Calculated properties

According to WC, MoWSi₂C₄ [#156] (P3m1 order with 10% unlike pairs) (remark: doubtful: it includes the strain energy of another functional's geometry) has an E_form of 0.19 eV atom⁻¹.
According to DFT-PBE, Pb2HfTiO6 [Pmm2] has an E_form of -2.38 eV atom⁻¹.